Calculated properties

At the DFT-HSE06 level, Rh2O3(II)-type gallium oxide shows a maximum first-shell bond length around oxygen of 2.131 Å.
According to DFT-PBEsol, GeHfO3 (R3m) has a mean long-wavelength refractive index of 2.220 and an optical birefringence (extraordinary minus ordinary) of -0.089.